[rev-vdW-DF2] the reaction Ru(C6H6)(chd)* → Ru(C6H6)* + chd* on Ru(10-15) precovered with 5.9 NH per nm², 1.69 nm² cell, chd: 1,3-cyclohexadiene (remark: this method missed its lab check on clean surfaces' barriers; the barrier may be far too high, as the path may not begin at the reactant's lowest pose; the layer rearranges into a higher form than its reference, and a lower one may exist; the search may have missed a lower arrangement of the layer; DFT didn't follow the whole path; it binds differently on the clean surface): ΔETS relative to the clean surface (gas-phase reference for both) = 2.63 eV
[r2SCAN+rVV10//rev-vdW-DF2] H2* → 2 H* on the (111) facet of CoSi2, Si-terminated and precovered with 9.9 Cl per nm², 1.12 nm² cell (remark: the same calculation in rev-vdW-DF2 missed its lab check on clean surfaces' barriers; the layer has a lower arrangement that the search missed; the barrier may be too high, as the path starts above the reactants' lowest state; the surface itself rearranges; counts from the reactant's rearranged layer; the top may be too high, as its layer is in a higher form than the reactant's; may include a further rebuilding of the surface; DFT didn't follow the whole path; the clean surface's value is doubtful): ΔETS relative to the clean surface (gas-phase reference for both) = 1.22 eV
[rev-vdW-DF2] decomposition of *CH3OH to *CH3 and *OH on (CH3)3CN-modified Mo(110) ((CH3)3CN coverage 2.9 nm⁻²), 1.75 nm² cell (remark: this method missed its lab check on clean surfaces' barriers; a structure isn't fully relaxed; a lower path, on which other bonds change too, may exist; the clean surface's cell may differ in width): ΔETS relative to the clean surface (gas-phase reference for both) = 0.54 eV
[RPBE//rev-vdW-DF2] reaction CH3OH* → CH3* + OH* on Rh(211) precovered with 1.7 (MeCp) per nm², 1.78 nm² cell (remark: the layer has a lower arrangement that the search missed; a lower path, on which other bonds change too, may exist; the clean surface's cell may differ in width): ΔETS relative to the clean surface (gas-phase reference for both) = 0.25 eV
[optB88-vdW//rev-vdW-DF2] dissociation of adsorbed HCOOH to adsorbed HCOO and H on Ir(111) with 3.1 preadsorbed acetylacetonate ligands per nm², 1.61 nm² cell, acac: acetylacetonate (remark: the same calculation in rev-vdW-DF2 missed its lab check on clean surfaces' barriers; the layer has a lower arrangement that the search missed; counts from the reactant's rearranged layer; the top may be too high, as its layer is in a higher form than the reactant's; the search may have missed a lower arrangement of the layer; it binds differently on the clean surface; the clean surface's cell may differ in width): ΔETS relative to the clean surface (gas-phase reference for both) = 0.53 eV